Calculated properties

HSE06 ΔSCF on r2SCAN+rVV10 geometries run on am-SiO2 with a surface concentration of 4.1 Si-CH3 moieties per nm², C atom (in a molecule with no bond to the surface; bonded to H and 2 C; one of 5 alike) of intact adsorbed PhSH, coverage 0.69 per nm² (remark: not checked against measurements; one small patch, and a learned potential made the glass) finished: core-level C 1s binding-energy shift (relative to C bonded to H and 2 C in gaseous PhSH, a mean over 5 such atoms) = -1.14 eV
DFT (r2SCAN) run on fluorine interstitial (F_i) in a-In-Ga-Zn-O with In:Ga:Zn = 1:1:2, at a site where it rests at charge -1 as a fluoride ion, with F bonded to In at 2.14 Å, In at 2.22 Å, In at 2.36 Å, Zn at 2.42 Å, Fermi level at the conduction band minimum, against ½F2 (remark: a learned potential made the glass; not checked against measurements; one site in one model) finished: ΔEf (charge -1) = -2.71 eV
PBE0-D3(BJ)//ωB97X-D3(BJ) run on formation of NiH(SiCl3)Cl2 from NiCl2 and SiHCl3 by gas-phase oxidative addition (remark: the same calculation in ωB97M-V missed its lab check on activation energies; the saddle lies below the product; part of the path wasn't followed, so the barrier may be higher; a far lower saddle may exist) finished: triplet-path TS enthalpy at 298 K with respect to infinitely separated reactants = 202.2 kJ/mol
r2SCAN+rVV10 run on ZrN (100) surface, bare before adsorption, with 9.5 × 10¹⁴ Cl atoms/cm² adsorbed, 0.84 nm² cell (remark: from a provisional projection) finished: ⟨ICOHP⟩ of intact Zr–N back bonds, before modification, surface Zr sites taking up 1 added Cl = -3.69 eV, mean ICOHP of the intact Zr–N back bonds after modification, for surface Zr bonded to 1 added Cl = -3.31 eV
harmonic transition-state theory on optB88-vdW//rev-vdW-DF2 run on the reaction Al(CH3)2Cl* → Al(CH3)2* + Cl* on Al-terminated RuAl(100) precovered with 1.9 chd per nm², 1.61 nm² cell, chd: 1,3-cyclohexadiene (remark: the same calculation in rev-vdW-DF2 missed its lab check on clean surfaces' barriers; may be too fast, as any rise to the separated fragments isn't counted) finished: log10 kf(200 °C) in s⁻¹ = 7.3, log10 kf(300 °C) in s⁻¹ = 8.3, log10 kf(400 °C) in s⁻¹ = 9.0, log₁₀ of the reaction probability per gas-surface collision at 300 °C, without blocking by the layer = 0.0
r2SCAN with half a core hole run on a-InGaZnO (In:Ga:Zn = 3:2:1), O atom (neighbours Ga at 1.86 Å (which has 4 O), Zn at 1.92 Å (4 O), In at 2.15 Å (5 O); 2.91 Å from the defect) at an O vacancy (charge 0; the missing O was bonded to 3 In; nearest metals In at 1.7 Å, In at 2.0 Å, In at 2.3 Å, Ga at 3.0 Å and Ga at 3.5 Å), 1 eV broadening, energy scale calibrated to ZnO's measured peak (remark: such values missed their lab check; a learned potential made the glass) finished: X-ray absorption onset E_onset at the O K edge (0.25 Mb criterion) = 531.21 eV, center of gravity of the O K-edge absorption from 528 to 548 eV = 538.86 eV, E_peak (O K-edge XAS, peak 1 of 3) = 535.6 eV, energy of the 2nd of 3 maxima in the oxygen K-edge X-ray absorption spectrum = 536.7 eV, O K-edge absorption peak energy (3rd of 3 peaks) = 544.1 eV
HSE06 on r2SCAN geometries run on a-InZnO (In:Zn = 2:1), O atom (bonded to 3 In and 1 Zn; 3.50 Å from the defect) at interstitial H (charge -1; as H on metal; nearest metals Zn at 1.6 Å, Zn at 2.2 Å, Zn at 2.7 Å, In at 2.8 Å and Zn at 3.0 Å) (remark: such values missed their lab check; a learned potential made the glass; usually not the lowest form at this charge; includes a lasting rearrangement of the glass; the sign means little, as η is near 1) finished: ¹⁷O quadrupole coupling C_Q (eQV_zz/h) = -2.68 MHz
ωB97X-D3(BJ) run on homogeneous gas-phase protolytic reaction between GeCl(OCH3)3 and CH3OH producing Ge(OCH3)4 and HCl finished: Ge-O bond length in the first product (bond formed by the reaction) = 1.75 Å, first-product Mayer bond order for the newly created Ge–O bond = 1.08, Hirshfeld atomic charge of germanium in product 1 = 0.64 e, r(H–Cl) for the bond formed in the second product = 1.28 Å, Mayer bond order of the second product's new hydrogen–chlorine bond = 0.99
DFT (r2SCAN) run on amorphous Ga-Zn oxide (Ga:Zn = 1:5), Zn atom (neighbours O at 1.93, 1.97 and 2.04 Å; nearest metal Zn at 2.75 Å; 2.04 Å from the defect) at an O vacancy holding one H (charge 0; as H on metal; the missing O was bonded to 4 Zn; nearest metals Zn at 2.0 Å, Zn at 2.0 Å, Zn at 2.1 Å, Zn at 2.3 Å and Zn at 3.5 Å) (remark: not checked against measurements; a learned potential made the glass; it may ionize in a larger cell; the isotropic part lacks core polarization; this form is never the stable one in HSE06) finished: zinc-67 isotropic hyperfine constant = 296 MHz, principal ⁶⁷Zn hyperfine coupling constant of smallest magnitude = 284 MHz, ⁶⁷Zn hyperfine coupling Ayy (intermediate-magnitude principal value) = 288 MHz, zinc-67 principal hyperfine parameter A of largest magnitude = 316 MHz
r2SCAN+rVV10 run on Mg and Hf co-doped wurtzite AlN (8.33% and 8.33% of cation sites, respectively), (0001) film at +1% biaxial strain, one quasi-random Al40Mg4Hf4N48 cell, lowest unconstrained path found for polarization reversal in 48 formula units (remark: not checked against measurements) finished: energy barrier for polarization reversal = 76.5 meV per formula unit
ωB97M-V/SMD//B3LYP-D4 with no outer waters run on [WF2(OH)2(H2O)2](aq), distorted octahedral, triplet finished: E(HOMO) = -7.375 eV, lowest unoccupied molecular orbital (LUMO) energy (state may be diffuse) = 0.611 eV, solvation energy from a continuum solvent model = -208.0 kJ/mol, electric dipole moment = 16.77 D
PBEsol on HSE06 geometries run on diamond cubic Si (space group Fd-3m), Sn on Si's site next to Te on Si's site, charge +1, spin 1/2, about C3v symmetry, nucleus: Si with 4 Si at 2.35 to 2.36 Å, 4.49 Å from the atom with the most spin, mean of 3 alike (remark: probably depends on the cell's size) finished: Voronoi spin population of the atom = 0.002 electrons
harmonic transition-state theory on rev-vdW-DF2 run on reaction CpH* → cyclo[CCH2CHCHCH]* + H* on Hf/N-terminated HfN(100) (remark: this method missed its lab check on barriers) finished: log10 kf(200 °C) in s⁻¹ = -2.3, log10 kf(300 °C) in s⁻¹ = 0.6, log10 kf(400 °C) in s⁻¹ = 2.7, log10(k_rev/s⁻¹) at 300 °C, per site at unit coverages = 5.4, log10 of the reactive sticking coefficient at 300 °C = -2.2
transition-state theory on rev-vdW-DF2//r2SCAN+rVV10 run on amorphous Si2N2O with 1.7 NH2, 3.4 OH and 3.4 NH per nm², etch step (*N)(*O)2Si(NH2) + HF(g) + H2O(g) → (*N)(*O)2SiF + H2O(g) + NH3(g) (HF replacing NH2, with H2O as the proton's relay), at the Si that starts bonded to O at 1.63, O at 1.64, N at 1.71 and N at 1.72 Å, whose 1.71 Å bond breaks, 1.18 nm² cell (remark: r2SCAN+rVV10 missed its lab check on barriers; its edge-sharing tetrahedra may be unusually reactive; one patch of a glass that a learned potential made; one site of one small amorphous model; the products lie above the transition state; the surface is metastable, as it has a lower form) finished: common logarithm of the rate coefficient in s⁻¹ for crossing the barrier from the adsorbed state at 25 °C = 0.1, common logarithm of the rate coefficient in s⁻¹ for crossing the barrier from the adsorbed state at 250 °C = 5.0, common logarithm of the rate coefficient in s⁻¹ for crossing the barrier from the adsorbed state at 600 °C = 7.5
r2SCAN ΔSCF on HSE06+D3(BJ) geometries run on amorphous HfO2 on single-layer WS2, O atom (bonded to 3 Hf at 2.01 to 2.17 Å; 2.5 Å from the defect's centre; 4.1 Å into the amorphous HfO2 from the interface) at an O vacancy (charge 0; 3.2 Å into the amorphous HfO2 from the interface) in a stack (remark: atoms' shifts narrowly missed their lab check; one small model of the interface) finished: defect-induced shift in the O 1s binding energy of the same atom = 0.06 eV
r2SCAN on r2SCAN+rVV10 geometries run on free-standing Hf0.5Zr0.5O2 slab (parent phase: polar orthorhombic Pca21, orientation: (111), cation layers: 6), polar axis c, Hf and Zr in alternate planes, with 1 × (OH⁻ added on the positive face and H⁺ added on the negative face), doped with 2 Gd for Hf and 1 O vacancy per 45 Å² cell, dopants in the outermost cation layer at the polarization's negative face (remark: not checked against measurements; includes a lasting rearrangement of the host; sensitive to the arrangement of H) finished: doping-induced change in the vacuum level difference (positive polar surface minus negative polar surface) = 0.77 eV